Computed values

## thermal IrSi ALD on IrSi(011) (Si termination, b < a < c) with Ir(CH2CHCH2)(CO)3 as the precursor and Si2Cl6 followed by H2 as co-reactants, doses: 10 Pa for 2 s then 100 Pa for 10 s then 100 Pa for 10 s, with 5 s purges
a mean-field microkinetic model on r2SCAN+rVV10//rev-vdW-DF2 (worse than guessing on published processes) results
remark: this model missed its lab check; growth from the precursor alone may be false; the model has no sink for the precursor's carbon, so any that stays limits growth; no growth of IrSi; that may be false, as this functional puts deposition too far uphill
net areal density of Ir atoms added per cycle at 200 °C: 0.00 atoms/nm²
net areal density of Si atoms added per cycle at 200 °C: 0.00 atoms/nm²

## CO/PtSi(011), Si-terminated, axes b < a < c
optB88-vdW//rev-vdW-DF2 results
remark: the same calculation in rev-vdW-DF2 missed its lab check on binding energies
adsorption free energy in the harmonic approximation at 200 °C and 10 Pa: 0.50 eV
adsorption free energy in the harmonic approximation at 300 °C and 10 Pa: 0.72 eV
adsorption free energy in the harmonic approximation at 400 °C and 10 Pa: 0.94 eV

## the reaction CH3OH* → CH2OH* + H* on Mo(110) precovered with 6.2 Br per nm², 1.12 nm² cell
rev-vdW-DF2 results
remark: this method missed its lab check on clean surfaces' barriers
barrier height from the adsorbed reactant to the transition state: 1.02 eV
reverse barrier height, Eb,rev, from products at infinite separation on the surface: 1.02 eV
coverage-induced shift of the transition-state energy from its clean-surface value, both relative to the gas phase: 0.35 eV

## SiOCH model surface of methylated a-SiO2 (2.8 Si-CH3/nm², 1.4 OH/nm²), reaction O-H* + RuCpEt(CO)2 → O-Ru(C5H5)(CO)2* + C2H6 (RuCpEt(CO)2 = dicarbonyl(cyclopentadienyl)(ethyl)ruthenium) at a full inhibitor layer of acetic acid (bound by AcOH + OH* → C2H3O2* + H2O; 0.7 per nm²), cell footprint 1.45 nm², gas pressure set to 10 Pa
transition-state theory on HSE06-D3(BJ)//r2SCAN+rVV10 results
remark: not checked against measurements; one patch of a glass that a learned potential made; the slab may have a lower form; with estimated vibrations
log10[k(250 °C)/s⁻¹] for the adsorbed precursor state reacting: -9.5